Calculated properties

## 3R-calcium digermanide
PBEsol results
E_form: -0.52 eV per atom